When In4Hf3O12 in P1 is calculated with DFT (r2SCAN), the D_calc is 8.496 g/cc, the average nearest-neighbor distance is 2.077 Å, the unit-cell edge length a is 6.198 Å, the unit cell dimension b is 6.256 Å, the c-axis lattice parameter is 6.263 Å and the avg. distance from Hf to its 6 NNs is 2.107 Å.
We ran OFR2 on Mg2NiAu4 in I4/mmm, #139 and found that its electronic DOS in a window of about ±0.4 eV centered on the Fermi energy is 0.314 states/eV per atom.
When an Al(Fe) center in Fe2N in P-31m, #162 (dopant: Al, 16.7%) is calculated with DFT-PBEsol, the spin polarization ratio near the Fermi energy is -27.41 %, the total magnetization of the cell is 3.601 Bohr magnetons and the maximum site-projected spin moment is 1.217 Bohr magnetons.
When a Se(Te) center in MgHgTe2 in C2/c, #15 (1 of 16 replaced) is calculated with hybrid DFT (HSE06), the calculated maximum gap around the Fermi energy is 2.154 eV and the calculated energy separation between the highest filled and lowest empty states is 2.154 eV.
When the (100) surface of AcHO2 in P21 (17.0 Å film) is calculated with hybrid DFT (HSE06), the electron affinity χ is 0.98 eV.
We ran DFT-PBEsol on a RuPt(11-20) slab in P-6m2, #187 (film thickness 6.9 Å) and found that its work function φ is 5.10 eV.
We ran DFT-PBEsol on a Co2NiAl(11-20) slab in R3m, #160 (film thickness 3.8 Å) and found that its net magnetic moment μ is 0.81 Bohr magnetons per atom.
When a Na(Sr) center (next to 12 Rh and 6 Zn) in Sr2Rh5Zn5 in Pmmm, #47 (1 of 4 replaced) is calculated with DFT-PBEsol, the unit-cell edge length a is 4.040 Å, the unit cell dimension b is 5.487 Å, the c-axis lattice parameter is 9.133 Å, the average distance from the impurity site to the 18 nearest atoms is 3.241 Å and the change in average atomic volume is -0.946 %.
We ran OFR2 on SrGeBr4 in C2 and found that its calculated maximum gap around the Fermi energy is 3.069 eV and its calculated energy separation between the highest filled and lowest empty states is 3.069 eV.
When a neutral V(In) center (site 1 of 3) in Ca2AgIn8 in P4/mmm, #123 (relative to the pure elements, supercell of 33 atoms) is calculated with DFT (r2SCAN), the energy of formation is 0.64 eV.
When BaSrSn3O8 in Cm, #8 is calculated with MACE-MPA-0 (machine-learned potential), the formation energy is -2.25 eV atom⁻¹.
We ran v2-sregTM on a film, in (110) orientation, of Zr2Al3 (≈9-Å-thick layer, film plane {210} in the underlying cubic frame, outermost Al exchanged for Sn) and found that its electronic DOS in a window of about ±0.2 eV centered on the Fermi energy is 0.747 states/eV per atom.
When a Sc2Ir3Zn(11-20) slab in P-3m1, #164 (film thickness 13.3 Å) is calculated with DFT (r2SCAN), the electronic DOS in a window of about ±0.2 eV centered on the Fermi energy is 0.507 states/eV per atom.
We ran r2SCAN+rVV10 on Cl substituting for S in W2STe3 in Pmn21 (1 in 4) and found that its unit-cell edge length a is 3.448 Å, its unit cell dimension b is 14.14 Å, its c-axis lattice parameter is 5.956 Å, its average distance from the impurity site to the 3 nearest atoms is 2.539 Å and its change in average atomic volume is 0.623 %.
We ran r2SCAN+D3(BJ) on a CdSiPAs(010) slab in Cc, #9 (film thickness 8.1 Å) and found that its ionization potential (IP) is 5.35 eV.
We ran DFT-PBEsol on K3ScH4F2 in P-1, #2 and found that its atomic volume is 17.6 A^3/atom.
We ran hybrid DFT (HSE06) on a neutral Ca(i) center in CaMgCu2P2 in P-3m1, #164 (relative to the pure elements, supercell of 24 atoms) (remark: doubtful: it includes the strain energy of another functional's geometry) and found that its energy of formation is 2.78 eV.
When a LaCoSb2(101) slab in P4/nmm, #129 (film thickness 11.9 Å) is calculated with DFT (r2SCAN), the work function φ is 4.30 eV.
When a Ti2NbRu3(110) slab in P4/mmm, #123 (film thickness 8.7 Å) is calculated with DFT-PBEsol, the work function φ is 4.59 eV.
We ran HSEsol on the (100) surface of CaPt2Ga2 in I4/mmm (4.1 Å film) and found that its calculated bandgap is 0.00 eV.
We ran r2SCAN-L on TiRuRhAl in F-43m, #216 (remark: doubtful: it includes the strain energy of another functional's geometry) and found that its formation energy is -0.98 eV atom⁻¹.
When ZrIrGa5 in P4/mmm, #123 is calculated with hybrid DFT (HSE06), the electronic DOS in a window of about ±0.4 eV centered on the Fermi energy is 0.299 states/eV per atom.
We ran DFT-PBEsol on MnAu2Sn6 in Immm, #71 and found that its formation energy is -0.08 eV atom⁻¹.
We ran DFT-PBEsol on a neutral Mg(Zn) center (site 3 of 3) in MgHgZn3Te5 in Cm, #8 (relative to the pure elements, supercell of 30 atoms) and found that its energy of formation is -0.82 eV.